Calculated properties

With DFT (PBEsol), we obtain for a (11-20)-oriented rhombohedral ordered Hg0.5Zn0.5Se surface [#160] (4.1-Å-thick slab) a conduction band minimum below the vacuum level of 3.95 eV. Calculations on the C_{i}× defect in cubic cobalt [#225] (27 atoms per supercell, pure elements as reference) with DFT (PBEsol) yield a formation energy of 0.51 eV. With r2SCAN+D3(BJ), we obtain for a 2D sheet of delta-gallium selenide (4-layer) a cleaving energy of 0.26 J/m². Calculations on the V_{Cl}× defect in hexagonal perovskite cesium magnesium chloride (30 atoms per supercell, pure elements as reference) with PBE+D3(BJ) (remark: doubtful: it includes the strain energy of another functional's geometry) yield a formation energy of 4.60 eV. Calculations on a (110)-oriented CsCl-type LuAu surface (20.0-Å-thick slab) with WC (remark: doubtful: it includes the strain energy of another functional's geometry) yield a surface energy of 1.21 J/m². With PBE+D3(BJ), we obtain for monoclinic ScSbTe3 [#10] an average distance between Sc and its 6 nearest neighbours of 2.941 Å. With DFT (PBE), we obtain for a (001)-oriented monoclinic ordered Hf0.5Ti0.5O2 surface [#14] (5.2-Å-thick slab) a calculated band gap of 2.93 eV. In the lab, Hf0.5Ti0.5O2 (orthorhombic, Pbcn) shows an optical gap of 3.42 eV (film, as deposited, indirect allowed transition, XPS Hf:Ti 0.48:0.52, optical absorption). With DFT (PBEsol), we obtain for a (10-10)-oriented hexagonal zinc sulfide surface (10.0-Å-thick slab) (remark: doubtful: it includes the strain energy of another functional's geometry) a surface energy of 0.47 J/m².